Simulation summary

the gas-phase reaction In(iPr-amd) + H2O → In(OH) + HiPr-amd (iPr-amd: N,N'-diisopropylacetamidinato) was studied in CCSD(T)//PBE0-D3(BJ) (remark: not checked against measurements), where its ΔH(298 K) of reaction equals 24.6 kJ/mol.
Within PBE0-D3(BJ)//ωB97X-D3(BJ), the vapor-phase ligand metathesis of MoF6 with SiCl4 giving MoClF5 and SiCl3F (remark: not checked against measurements) is found to have a molar reaction enthalpy ΔrH at T = 298 K of -21.5 kJ/mol.
Within CCSD(T)//PBE0-D3(BJ), the gas-phase reaction CH3CH(CH3)CH3 → CH3C(CH2)CH3 + H2 (remark: not checked against measurements) is found to have an enthalpy change for the reaction at 298 K of 118.9 kJ/mol.
Within PBE0-D3(BJ)//ωB97X-D3(BJ), the gas-phase reaction MoOF4 + HOSiH2OSiH2OH → Mo(OSiH2OSiH2OH)(OH)F4 (second reactant: a molecular model of a pair of neighbouring silanols; surface modeled: silica) (remark: not checked against measurements) is found to have a molar reaction enthalpy ΔrH at T = 298 K of -9.8 kJ/mol.
Within r²SCAN-D4//ωB97X-D3(BJ), the gas-phase reaction HCl + Si(NH2)3 → H + SiCl(NH2)3 (second reactant: a molecular model of a K centre, which is a threefold Si with an unpaired electron; surface modeled: silicon nitride) (remark: not checked against measurements) is found to have a molar reaction enthalpy ΔrH at T = 298 K of -61.2 kJ/mol.
the gas-phase reaction B(nPr)Cl2 → BHCl2 + propene was studied in r²SCAN-D4//PBE0-D3(BJ) (remark: not checked against measurements), where its ΔH(298 K) of reaction equals 137.7 kJ/mol.
Within PW6B95-D3(BJ)//ωB97X-D3(BJ), the gas-phase reaction Al(CH3CH(CH3)O)(CH3)2 + cyclo[NHSiH2NHSiH2] → Al(cyclo[NSiH2NHSiH2])(CH3)2 + CH3CH(CH3)OH (second reactant: a molecular model of a silazane ring of two Si; surface modeled: silicon nitride) (remark: not checked against measurements; a structure keeps a stray imaginary mode) is found to have a molar reaction enthalpy ΔrH at T = 298 K of 23.3 kJ/mol.
the gas-phase reaction Mo(NtBu)2(OtBu)2 → Mo(NtBu)2(OH)(OtBu) + Me2C=CH2 was studied in PBE0-D3(BJ) (remark: not checked against measurements), where its ΔH(298 K) of reaction equals 81.8 kJ/mol and its ΔrS(298 K, 1 bar) equals 200 J/(mol K).
Within PBE0-D3(BJ)//ωB97X-D3(BJ), the gas-phase protolysis SiBr4 + HI → SiBr3I + HBr is found to have a molar reaction enthalpy ΔrH at T = 298 K of 8.4 kJ/mol.
the gas-phase reaction BH3 → BH + H2 was studied in ωB97M-V//PBE0-D3(BJ) (remark: not checked against measurements), where its ΔH(298 K) of reaction equals 353.9 kJ/mol, its Gibbs free energy of reaction at 298 K and 1 bar equals 320 kJ/mol, its Gibbs free energy of reaction at 500 K and 1 bar equals 296 kJ/mol and its Gibbs free energy of reaction at 700 K and 1 bar equals 271 kJ/mol.
the vapor-phase ligand metathesis of MoO2Br2 with SiH2Cl2 giving MoO2BrCl and SiH2BrCl was studied in r²SCAN-D4//ωB97X-D3(BJ) (remark: not checked against measurements), where its molar reaction enthalpy ΔrH at T = 298 K equals 9.4 kJ/mol.
Within PBE0-D3(BJ)//ωB97X-D3(BJ), the gas-phase protolysis Rh(C2H4)2Cp + N2H4 → Rh(NH2NH)(C2H4)2 + CpH (remark: the same calculation in ωB97M-V missed its lab check on transition metals' reaction enthalpies) is found to have a molar reaction enthalpy ΔrH at T = 298 K of 124.3 kJ/mol.
Within r²SCAN-D4//PBE0-D3(BJ), the gas-phase reaction Zr(NEt2)(OMe)3 → ZrH(OMe)3 + EtN=CHMe (remark: not checked against measurements) is found to have a ΔH(298 K) of reaction of 172.1 kJ/mol.
Within ωB97M-V//PBE0-D3(BJ), the gas-phase reaction TeH(vinyl) → Te + C2H4 (remark: not checked against measurements; spin-orbit coupling is treated only roughly) is found to have a ΔH(298 K) of reaction of 63.4 kJ/mol, a Gibbs free energy of reaction at 298 K and 1 bar of 35 kJ/mol, a Gibbs free energy of reaction at 500 K and 1 bar of 16 kJ/mol and a Gibbs free energy of reaction at 700 K and 1 bar of -3 kJ/mol.
the gas-phase reaction HfI4 + Si(OCH3)(OSiH3)3 → Hf(CH3O)I3 + SiI(OSiH3)3 (second reactant: a molecular model of a methoxy group; surface modeled: silica) was studied in PBE0-D3(BJ)//ωB97X-D3(BJ) (remark: not checked against measurements), where its molar reaction enthalpy ΔrH at T = 298 K equals 13.2 kJ/mol.
the gas-phase reaction Ru(C6H6)(tmm) → Ru(tmm) + C6H6 (tmm: trimethylenemethane) was studied in optB88-vdW//PBE0-D3(BJ) (remark: not checked against measurements), where its enthalpy change for the reaction at 298 K equals 283.4 kJ/mol.